Q: What does r²SCAN give for an O atom (bonded to 1 In and 2 Ga; 2.98 Å from the defect) at interstitial H (charge -1; as H on metal; nearest metals In at 1.7 Å, Zn at 2.7 Å, In at 2.7 Å, Zn at 3.9 Å and Ga at 3.9 Å) in amorphous InGaZnO4 of low density (5.53 g/cm³) (remark: not checked against measurements; a learned potential made the glass; usually not the lowest form at this charge; includes a lasting rearrangement of the glass; without the cell's charged background, about 0.2 eV higher per unit of positive charge; with the core hole its sign may differ)?
A: The initial-state O 1s binding energy relative to the average for oxygen in the defect-free film is -0.01 eV and the initial-state O 1s core-level binding energy shift relative to the same atom in the defect-free structure is -0.28 eV.